formula	symmetry	system	functional	remark	substitution energy [eV]
D022 titanium trialuminide	I4/mmm	substitutional Fe on the Ti site (Fe_Ti), substituted fraction x = 1/9	MACE-MPA-0 (machine-learned potential)	-	1.41
GeS2	Fdd2	Si substituting for Ge (site 1 of 2), 1 in 12	DFT-r2SCAN	-	-1.02
In3Ga3As4Sb2	Pmm2	Si substituting for Sb (next to 4 In), 1 in 4	SevenNet-0 (machine-learned potential)	-	0.66
Y5SnSe4	I4/m	substitutional Te on the Se site (Te_Se), substituted fraction x = 1/12	OFR2	doubtful: it includes the strain energy of another functional's geometry	0.98
ZrNbTe4	P-3m1	substitutional vanadium on the Nb site, substituted fraction x = 1/4	DFT-HSE06	doubtful: it includes the strain energy of another functional's geometry	-0.68
Fe2PtPdSi2	P4mm	Zn substituting for Fe, 1 in 8	rMS-RPBEl	doubtful: it includes the strain energy of another functional's geometry	0.61
Ti3Zn3N	Fd-3m	substitutional Mo on the Ti site (Mo_Ti), substituted fraction x = 1/12	DFT-PBEsol	-	0.85
AlNbO4 (aluminum niobate)	P2	substitutional F on the O site (F_O) (site 4 of 6), substituted fraction x = 1/24	DFT-r2SCAN	-	0.80
BeZn4Te5	R3m	substitutional Bi on the Zn site (Bi_Zn) (site 3 of 4), substituted fraction x = 1/16	SevenNet-l3i5 (machine-learned potential)	-	1.27
NiAg2Cu5	Pmmm	substitutional Zn on the Cu site (Zn_Cu) (next to 2 Ag and 10 Cu), substituted fraction x = 1/20	PET-OMAD-S (machine-learned potential)	-	-0.43
Ca2RhPt3	R-3m	substitutional Ir on the Pt site (Ir_Pt), substituted fraction x = 1/12	DFT-PBEsol	-	0.70
YCu3Ga2	Cmmm	substitutional Ag on the Cu site (Ag_Cu) (8-fold site), substituted fraction x = 1/18	PET-OMat-S (machine-learned potential)	-	0.42
Ir2AuTe4	Fd-3m	I substituting for Te, 1 in 32	PET-OMAD-S (machine-learned potential)	-	0.24
Au6Si	P4/mmm	Pt substituting for Au (site 2 of 3), 1 in 24	MS-B86bl	doubtful: it includes the strain energy of another functional's geometry	0.37
V3O7 (trivanadium heptoxide)	Pmmn	substitutional Cl on the O site (Cl_O) (site 1 of 3), substituted fraction x = 1/28	r2SCAN+D3(BJ)	-	1.30
La2MoO6	I41/acd	substitutional vanadium on the Mo site, substituted fraction x = 1/4	DFT-PBEsol	-	0.73
CrGa2AlO6	R3	substitutional Ni on the Cr site (Ni_Cr), substituted fraction x = 1/4	DFT-r2SCAN	-	3.81
AuAg8In3	P3m1	substitutional Li on the Ag site (Li_Ag) (site 7 of 8), substituted fraction x = 1/32	SevenNet-0 (machine-learned potential)	-	-0.59
RhPd6Ni	P4/mmm	Cu substituting for Rh, 1 in 4	DFT-r2SCAN	doubtful	-0.47
Sr3V2O8 (strontium orthovanadate)	R-3m	substitutional Ir on the Sr site (Ir_Sr) (10-fold site), substituted fraction x = 1/6	DFT (LDA)	doubtful: it includes the strain energy of another functional's geometry	11.24
monoclinic zinc tungstate	-	substitutional Co on the Zn site (Co_Zn), substituted fraction x = 1/8	DFT-PBEsol	-	1.78
Au5Ga2Ge2	C2/m	substitutional Cd on the Ga site (Cd_Ga), substituted fraction x = 1/6	DFT-r2SCAN	-	-0.09
Ti2AlN	P63/mmc	substitutional F on the N site (F_N), substituted fraction x = 1/8	DFT-HSE06	-	1.44
zinc silicate phase II	-	substitutional Ti on the Si site (Ti_Si), substituted fraction x = 1/4	DFT-r2SCAN	-	-0.43
Ba2CdPoO6	Fm-3m	substitutional I on the Po site (I_Po), substituted fraction x = 1/4	AM05	doubtful: it includes the strain energy of another functional's geometry	0.17
Ti2Rh6B	Fm-3m	substitutional Nb on the Ti site (Nb_Ti), substituted fraction x = 1/8	DFT-PBEsol	-	0.58
HfNi2Si2	I4/mmm	substitutional Mg on the Hf site (Mg_Hf), substituted fraction x = 1/5	MACE-MPA-0 (machine-learned potential)	-	1.87
GaAl5As5Sb	P3m1	substitutional Te on the Sb site (Te_Sb), substituted fraction x = 1/4	PET-MAD-S 1.6 (machine-learned potential)	-	-0.58
Ga8P7As	Fmm2	substitutional Si on the Ga site (Si_Ga) (site 4 of 4), substituted fraction x = 1/24	DFT-r2SCAN	doubtful	1.76
MgRh2	Fd-3m	substitutional Ba on the Mg site (Ba_Mg), substituted fraction x = 1/8	PET-OMat-S (machine-learned potential)	-	1.38
Y2IrGa3	P63/mmc	Ge substituting for Ga, 1 in 18	DFT-HSE06	doubtful: it includes the strain energy of another functional's geometry	0.52
MgAgBi	P4/nmm	Ge substituting for Bi, 1 in 8	MS0	doubtful: it includes the strain energy of another functional's geometry	0.20